Simulation summary

At the r²SCAN with HSE06 band edges level, a zinc-for-copper substitution (Zn_Cu) in orthorhombic MgCuP [Pnma, no. 62] (defect formation energy minimized over growth conditions) (remark: further charges may be stable) shows a formation energy with Fermi level at valence band top (charge +1) of 0.44 eV and a formation energy with Fermi level at valence band top (charge 0) of 0.93 eV.